When a sheet of WS2 is calculated with PBE0@PBE, the calculated VBM–CBM gap is 3.13 eV.
When lanthanum yttrium oxide (LaYO₃) in P3m1, no. 156 (under biaxial strain of +1.2% in the (0001) plane) is calculated with GW (G₀W₀@PBE), the calculated VBM–CBM gap is 5.81 eV.
When Sr₂NbTiO₆ in P4/mmm, no. 123 (under biaxial strain of -1% in the (001) plane) is calculated with AM05+U, the calculated VBM–CBM gap is 0.00 eV.
We ran rev-vdW-DF2 on Al₄B₄N₇Sb in Pmm2, no. 25 and found that its calculated VBM–CBM gap is 0.00 eV.
When hafnium silicate (HfSiO₄) in F4̄3m, no. 216 (lattice fixed to that of TiSiO₄) is calculated with LAK, the calculated VBM–CBM gap is 4.91 eV. When unstrained HfSiO4 (amorphous) is measured, the band gap is 6.0 eV.
When HfTiNbN3 in I4mm (-1.5% biaxial strain in the (110) plane) is calculated with PBEsol, the calculated VBM–CBM gap is 0.00 eV.
We ran PBE on In4NPAs2 in Cm (+1% biaxial strain in the (001) plane) and found that its calculated VBM–CBM gap is 0.00 eV.
When Li2ZrN2 in P-3m1 (+1.5% uniaxial strain along [11-20]) is calculated with GW (G₀W₀@PBE), the calculated VBM–CBM gap is 2.58 eV.
When a 2D sheet of HfSTe (lattice fixed to that of MoSTe) is calculated with PBEsol+SOC, the calculated VBM–CBM gap is 0.00 eV.
We ran r2SCAN on InGa3As3Sb in Pmm2 (on the lattice of InGa3P3Sb) and found that its calculated VBM–CBM gap is 0.21 eV.
When TiTaSi₂ in P6̄m2, no. 187 is calculated with WC, the calculated VBM–CBM gap is 0.00 eV.
When Sr₂HfSnO₆ in C2/m, no. 12 is calculated with HSE06@PBE, the calculated VBM–CBM gap is 5.60 eV.
We ran PBEsol on bcc nickel and found that its calculated VBM–CBM gap is 0.00 eV. In the lab, Ni (Fm-3m) shows a band gap of 0 eV (a metal, no gap).
When Rb6BiAs in P4/mmm (at 3 GPa) is calculated with HSE06+D3(BJ), the calculated VBM–CBM gap is 1.15 eV.
When W3Ge2Si4 in Cm (+2.25% biaxial strain in the (001) plane, other dimensions held) is calculated with PBEsol, the calculated VBM–CBM gap is 0.00 eV.
We ran WC on Mg₂SSe in P4/mmm, no. 123 and found that its calculated VBM–CBM gap is 2.17 eV.